Calculated properties

crystal	space group	method	remark	longest center-to-vertex distance in the Pb coordination polyhedron [Å]
MnPb4	Fmmm	DFT-r2SCAN	not the ground state	3.427